DFT results

HfTa2Nb2C5 (space group Cm) | PBE | density of states within about 0.4 eV of the Fermi level 0.304 states/eV per atom
Ru3Ir5 (space group Amm2), neutral Ru vacancy (site 2 of 3), 32-atom cell | r²SCAN | density of states within about 0.4 eV of the Fermi level 0.979 states/eV per atom
CaPd2Si2 (space group I4/mmm) | PBE | density of states within about 0.4 eV of the Fermi level 0.510 states/eV per atom
Pt₉GaSn₂ (space group P3̄m1) | PBE | density of states within about 0.4 eV of the Fermi level 0.388 states/eV per atom
ordered NbS₀.₇₅Se₁.₂₅ (space group P3m1) | LDA (remark: doubtful) | density of states within about 0.4 eV of the Fermi level 0.711 states/eV per atom
MnP-type PdGe (space group Pnma), (010) surface, 7.1 Å film | r²SCAN | density of states within about 0.4 eV of the Fermi level 0.412 states/eV per atom
GaAl₃N₃P (space group P3m1) | PBE+D3(BJ) | density of states within about 0.4 eV of the Fermi level 0.064 states/eV per atom
beta-tin-type InSb (space group I-4m2), Sn substituting for Sb, under -0.8% of biaxial strain in the (001) plane, 12.5% Sn | PBE | density of states within about 0.4 eV of the Fermi level 0.390 states/eV per atom
Ti₃Co₄Al₅ (space group Pm) | r²SCAN | density of states within about 0.4 eV of the Fermi level 0.686 states/eV per atom
CsCl-type LuIr | LDA (remark: doubtful) | density of states within about 0.4 eV of the Fermi level 0.299 states/eV per atom
MoReSe₄, atomically thin sheet | r²SCAN | density of states within about 0.4 eV of the Fermi level 0.355 states/eV per atom
InMnO₃ (space group P6₃/mmc), neutral O vacancy (4-fold site), 30-atom supercell | r²SCAN (remark: not the ground state) | density of states within about 0.4 eV of the Fermi level 0.110 states/eV per atom | spin polarisation near the Fermi level 97.92 % | net spin moment of the cell 24 μB | largest spin moment on one atom 4.060 μB
ZnAg₃ (space group P6₃/mmc) | PBEsol | density of states within about 0.4 eV of the Fermi level 0.271 states/eV per atom
GaBNSb (space group P3m1), neutral Ga vacancy, 36-atom supercell | PBEsol | density of states within about 0.4 eV of the Fermi level 0.125 states/eV per atom
VTeSe, Ta on the vanadium site in a sheet, 25% Ta doping | LDA | density of states within about 0.4 eV of the Fermi level 0.728 states/eV per atom | spin polarisation near the Fermi level -6.22 % | net spin moment of the cell 2.742 μB | largest spin moment on one atom 0.692 μB
TaWS₂Se₂ (space group P3m1), Nb on the Ta site, 1/4 substitution | rSCAN | density of states within about 0.4 eV of the Fermi level 0.343 states/eV per atom
GeSi₄C₄Sn (space group P3m1), neutral C vacancy (site 3 of 4), 30-atom supercell | r²SCAN | density of states within about 0.4 eV of the Fermi level 0.104 states/eV per atom
alpha-titanous chloride | r²SCAN+D3(BJ) | density of states within about 0.4 eV of the Fermi level 0.600 states/eV per atom | spin polarisation near the Fermi level 99.83 % | largest spin moment on one atom 0.786 μB
Na₅Cd₂As₃ (space group I4/mmm), Ba on the Na site (11-fold site), 20% Ba doping | r²SCAN | density of states within about 0.4 eV of the Fermi level 0.265 states/eV per atom
Ti₃V₂Si₃ (space group P6₃/mcm), Mo on the vanadium site, 1/8 substitution | PW91 | density of states within about 0.4 eV of the Fermi level 0.675 states/eV per atom
LiMnAs (space group P4/nmm), neutral Mn-on-As antisite, 24-atom supercell | PBEsol | density of states within about 0.4 eV of the Fermi level 0.491 states/eV per atom | net spin moment of the cell 0.003 μB | largest spin moment on one atom 3.451 μB
Be₃La₂As₂P₂ (space group Amm2) | PBE | density of states within about 0.4 eV of the Fermi level 0.214 states/eV per atom
Hf2ZrTiN4 (space group Pmmm), C substituting for N (next to 4 Hf and 2 Ti), 6.25% C | PBE | density of states within about 0.4 eV of the Fermi level 0.328 states/eV per atom
L12 Ni₃Pt (space group Pm3̄m) | PBE | density of states within about 0.4 eV of the Fermi level 1.513 states/eV per atom | spin polarisation near the Fermi level -55.81 % | largest spin moment on one atom 0.719 μB